Calculated properties

According to r2SCAN-D4//ωB97X-D3(BJ), gaseous Ta(NH2)⁺ (quartet, cation of: amidotantalum) (remark: the doublet is spin-contaminated, so the true gap may differ much; a ground state's spin is unsure) has an electronic energy difference E(doublet) − E(quartet) of 0.22 eV. According to ωB97M-V//ωB97X-D3(BJ), gaseous NI⁻ (quartet, in loosely held pieces, anion of: nitrogen monoiodide) has an electronic energy difference E(doublet) − E(quartet) of 0.35 eV. At the ωB97M-V//ωB97X-D3(BJ) level, gaseous Ir(MeCp)⁻ (quartet, anion of: (methylcyclopentadienyl)iridium) shows an electronic energy difference E(doublet) − E(quartet) of 0.60 eV. At the B2GP-PLYP-D3(BJ)//ωB97X-D3(BJ) level, gaseous TiHCl⁻ (quartet, anion of: chlorohydridotitanium) (remark: a ground state's spin is unsure) shows an electronic energy difference E(doublet) − E(quartet) of 0.03 eV. At the B2GP-PLYP-D3(BJ)//ωB97X-D3(BJ) level, gaseous W(NtBu)⁻ (quartet, anion of: (tert-butylimido)tungsten) (remark: the doublet is spin-contaminated, so the true gap may differ much) shows an electronic energy difference E(doublet) − E(quartet) of 0.18 eV. According to PBE0-D3(BJ)//ωB97X-D3(BJ), gaseous NiO⁻ (quartet, anion of: nickel monoxide) (remark: the doublet is spin-contaminated, so the true gap may differ much; a ground state's spin is unsure) has an electronic energy difference E(doublet) − E(quartet) of 0.19 eV. According to ωB97M-V//ωB97X-D3(BJ), gaseous MoCl2(NCMe)⁻ (quartet, anion of: (acetonitrile)dichloromolybdenum) (remark: a ground state's spin is unsure) has an electronic energy difference E(doublet) − E(quartet) of 0.15 eV. At the PBE0-D3(BJ)//ωB97X-D3(BJ) level, gaseous RhF2 (name: rhodium difluoride) (remark: the doublet is spin-contaminated, so the true gap may differ much) shows an electronic energy difference E(doublet) − E(quartet) of 0.40 eV. At the B2GP-PLYP-D3(BJ)//ωB97X-D3(BJ) level, gaseous RhCp⁻ (quartet, anion of: (cyclopentadienyl)rhodium) (remark: the doublet is spin-contaminated, so the true gap may differ much) shows an electronic energy difference E(doublet) − E(quartet) of 0.36 eV. At the r2SCAN-D4//ωB97X-D3(BJ) level, gaseous WF(OH)⁻ (quartet, anion of: fluoro(hydroxo)tungsten) (remark: the doublet is spin-contaminated, so the true gap may differ much) shows an electronic energy difference E(doublet) − E(quartet) of 0.07 eV. According to B2GP-PLYP-D3(BJ)//ωB97X-D3(BJ), gaseous NbMe2 (name: dimethylniobium) (remark: the doublet is spin-contaminated, so the true gap may differ much) has an electronic energy difference E(doublet) − E(quartet) of 0.33 eV. According to B2GP-PLYP-D3(BJ)//ωB97X-D3(BJ), gaseous Cr(CO)2⁻ (quartet, anion of: dicarbonylchromium) (remark: the doublet is spin-contaminated, so the true gap may differ much; a ground state's spin is unsure) has an electronic energy difference E(doublet) − E(quartet) of 0.51 eV.